AlRh2La2 [Immm, no. 71] by r2SCAN (remark: metallic, and in good metals electrons carry most of the heat) → B/G ratio 4.73, longitudinal wave velocity 3.90 km/s, v_t 1.58 km/s, mean sound speed 1.79 km/s, Debye temperature 189 K, minimum lattice thermal conductivity 0.50 W/m·K
SnPb4TeS4 [R3m, no. 160] by r²SCAN+rVV10 → theoretical energy gap 0.5 eV
Nb4Rh5As5 [I-4] by r2SCAN → electron density-of-states effective mass 1.1 m0, effective density of states in the conduction band at 300 K 2.7e+19 cm^-3, energy offset of the second conduction band from the first 0.40 eV, hole effective mass m_h* 2.0 m0, effective hole mass for density of states calculations 6.2 m0, effective DOS N_v (T = 300 K) 3.9e+20 cm^-3
ReCaKH9 [Pnma, no. 62] by r2SCAN → Ca NQCC (absolute value) 1.21 MHz, highest Ca NQR frequency 0.260 MHz, main component V_zz of the EFG tensor at Re 5.91 ×10²¹ V/m², rhenium electric field gradient (EFG) asymmetry parameter 0.40, Re NQCC (absolute value) 277 MHz, highest Re NQR frequency 80.8 MHz